DFT results

SevenNet-0 (machine-learned potential) gives a (11-20) slab of hexagonal NiCu in P-6m2 (7.4 Å thick film) a γ$_{surf}$ of 1.7 J m⁻².
PBE gives a (110) slab of B2 TiZn in Pm-3m (8.8 Å thick film) (remark: doubtful: it includes the strain energy of another functional's geometry) a γ$_{surf}$ of 2.1 J m⁻².
PBEsol gives a N$_{\mathrm{O}}$ center (site 1 of 2) in rhombohedral GaAlO$_3$ in R32 (1 of 24 replaced) a substitution energy E$_{sub}$ of 5.1 eV.
PBEsol predicts that a (110) slab of cubic aluminum phosphide (13.6 Å thick film) has a theoretical energy gap of 0.9 eV. Experiment gives bulk AlP (zincblende, F-43m) a band gap of 2.52 eV (300 K, indirect).
r²SCAN gives a film with its surfaces parallel to the (100) planes of TaW (~11 Å thick, outermost W replaced by Nb) a near-Fermi-level density of states (DOS, window half-width ≈ 0.2 eV) of 1.045 states/eV per atom.
vdW-DF-cx gives a (10-10) slab of hexagonal ordered Mg$_{0.5}$Zn$_{0.5}$Se in P6$_3$mc (7.1 Å thick film) (remark: doubtful: it includes the strain energy of another functional's geometry) a γ$_{surf}$ of 0.6 J m⁻².
AM05 predicts that the (10-10) surface of NbReSi in P-62m (17.9 Å film) has a workfunction of 4.2 eV.
HSE06@PBE predicts that cubic ordered Na$_{0.25}$Li$_{0.75}$I in Pm-3m has a theoretical energy gap of 4.9 eV.
PBEsol predicts that Br substituting for Se in Sn2S3Se in R-3m (1 in 4) has a theoretical largest E$_g$ near the Fermi energy of 0.713 eV and a theoretical HOMO-LUMO gap of 0.000 eV.
r2SCAN+D3(BJ) gives monoclinic BiSb$_3$Se$_3$Te$_3$ in Cm a mean bond length at the Sb site for 6-fold coordination of 2.990 angstrom and a mean bond length at the Bi site for 6-fold coordination of 3.046 angstrom.
PBE gives a (10-10) slab of hexagonal LaNiZn in P-62m (12.6 Å thick film) a workfunction of 2.7 eV.
PBE gives rhombohedral ordered Sn$_{0.1}$Ge$_{0.1}$Si$_{0.8}$ in R3m a lattice parameter along the a axis of 3.964 angstrom and a c-axis lattice parameter of 48.70 angstrom.
PBE gives a V$_{\mathrm{S}}^{×}$ center (next to 2 Hf and 1 Zr) in a sheet of Hf$_2$ZrS$_6$ (simulation box of 27 atoms) a vertical height h between the lowest and highest atoms of 3.049 angstrom, an average nearest-neighbor outward relaxation at the defect site of 0.334 angstrom and a max. displacement of host atoms of 0.341 angstrom.
PBEsol predicts that the (11-20) surface of Si2CGe in P3m1 (5.1 Å film) has a near-Fermi-level density of states (DOS, window half-width ≈ 0.2 eV) of 0.374 states/eV per atom.
r²SCAN gives Pb2HfTiO6 in I4mm (remark: doubtful: it includes the strain energy of another functional's geometry) a mixing enthalpy with respect to P4mm PbTiO$_3$ and P4mm PbHfO$_3$ of 7.477 meV/atom.
rev-vdW-DF2 predicts that trigonal ordered In$_{0.75}$Ga$_{0.25}$Se in P3m1 has a theoretical largest E$_g$ near the Fermi energy of 0.204 eV and a theoretical HOMO-LUMO gap of 0.204 eV.
LDA gives tetragonal AgBiOTe in P4/nmm (remark: doubtful: the gap is so narrow that the bands may be crossed or inverted) a theoretical energy gap of 0.0 eV.
optB88-vdW predicts that Sb substituting for Mg (site 1 of 2) in Mg2HgZnO4 in Pmmm (under +1% of biaxial strain in the (100) plane, 25% Sb) has a near-Fermi-level density of states (DOS, window half-width ≈ 0.4 eV) of 0.135 states/eV per atom.
optB88-vdW gives a (010) slab of orthorhombic InGaAlP$_3$ in Imm2 (6.0 Å thick film) an E$_{vac}$ − E$_{CBM}$ of 4.9 eV.
PBE predicts that monoclinic HfNb$_2$C$_3$ in C2/m has a formation enthalpy of -0.8 eV per atom.
PBE predicts that a (001) slab of monoclinic NbW$_2$Si$_6$ in C2/m (4.5 Å thick film) (remark: doubtful) has a near-Fermi-level density of states (DOS, window half-width ≈ 0.2 eV) of 0.317 states/eV per atom.
PBE predicts that a (010) slab of orthorhombic Nb$_3$CN$_2$ in Immm (6.6 Å thick film) has a near-Fermi-level density of states (DOS, window half-width ≈ 0.2 eV) of 0.604 states/eV per atom.
HSE06 gives Cs2Pb2Cl3I2Br in Pmmm (remark: doubtful: it includes the strain energy of another functional's geometry) a mixing enthalpy with respect to Pmmm Cs$_2$Pb$_2$Cl$_3$Br$_3$ and Pmmm Cs$_2$Pb$_2$Cl$_3$I$_3$ of 3.744 meV/atom.
r²SCAN predicts that a neutral V-on-Si antisite in A15 V3Si in Pm-3n (32-atom cell, V-rich) has an E$_f$ of -0.3 eV.